Simulation summary

wolframite-type MgMoO4 (space group P2/c), (110) surface, 3.6 Å film by r²SCAN+rVV10 -> surface energy σ 0.82 J/m²
VNiGa (space group P-6m2, #187), (11-20) surface, 6.1 Å thin film by HSE03 (remark: doubtful: it includes the strain energy of another functional's geometry) -> surface energy σ 2.20 J/m²
CuGe2P3 (space group Cc, #9), (010) surface, 5.7 Å thin film by DFT-r2SCAN -> surface energy σ 0.94 J/m²
YHOSe (space group P21/m), (100) surface, 10.3 Å film by HISS (remark: doubtful: it includes the strain energy of another functional's geometry) -> surface energy σ 0.52 J/m²
Y3ScAg2 (space group P4/mmm, #123), (110) surface, 7.5 Å thin film by HSE03 (remark: doubtful: it includes the strain energy of another functional's geometry) -> surface energy σ 1.02 J/m²
Nb2VC2 (space group C2/m, #12), (001) surface, 22.1 Å thin film by PET-MAD-S 1.6 (machine-learned potential) -> surface energy σ 2.76 J/m²
Ag5Al (space group Cmmm), (010) surface, 18.1 Å film by EAM (force field) -> surface energy σ 0.96 J/m²
In2Sn (space group C2/m), (100) surface, 10.0 Å film by MS-B86bl (remark: doubtful: it includes the strain energy of another functional's geometry) -> surface energy σ 0.38 J/m²